cubic AuAl2 (space group Fm-3m), In_Al | optB86b-vdW on r2SCAN geometries (remark: not checked against measurements) | In impurity formation energy, referenced to bulk In and bulk Al: 0.71 eV